Computed values

With PET-OMAD-S (machine-learned potential), we obtain for NaZr2BiTe2 (R-3m) an atomic volume of 27.1 Å³ per atom. Calculations on antiperovskite La3InO (+0.75% [110] uniaxial strain) with r2SCAN meta-GGA yield an atomic volume of 26.4 Å³ per atom.